Simulation summary

| crystal | space group | system | theory | remark | result |
|---|---|---|---|---|---|
| diffusion of the interstitial C along the coincidence interface of Al-terminated θ-CuAl2(001) with Ta-terminated WC-type TaN(0001) | - | surface cell ratio 3:15, misorientation 15°, ε1 = 0.1% and ε2 = -3.7% in TaN | PBEsol | the same calculation in r2SCAN missed its lab check; an idealized interface; some host atoms leave their sites in the lowest form | segregation energy referenced to the identical defect in bulk CuAl₂ (negative values favor segregation) -0.50 eV |
| monoclinic ZrO₂ | P2₁/c, monoclinic | Cl-on-O substitution neighboring a La-on-Zr substitution, most favourable atomic arrangement for each defect charge | HSE06 | not checked against measurements | acceptor level (0/-1) above Ev 4.94 eV; pressure coefficient of the (0/-1) transition level relative to the valence band maximum 10 meV/GPa; linear pressure coefficient of E_CBM − ε(0/-1) -14 meV/GPa |
| hydrogen-assisted abstraction Ir(CH₂CHCH₂)₃* + H* → Ir(CH₂CHCH₂)₂* + CH₃CHCH₂* on Ir(211) precovered with 5.5 H per nm² | - | periodic surface cell of 1.82 square nanometres | r2SCAN+rVV10//rev-vdW-DF2 | the same calculation in rev-vdW-DF2 missed its lab check on clean surfaces' barriers; only an estimate, as no saddle converged; the clean surface's cell may differ in width; the clean surface's value is doubtful | ΔEa,app (covered − clean), with gas-phase reference states 1.53 eV |
| NH₂ adsorption complex on clean Ag(111) | - | non-dissociative adsorption, θ = 0.87 nm⁻² | vdW-DF2 | - | shortest bond length between an N atom of the adsorbate and an Ag atom of the surface 2.28 Å |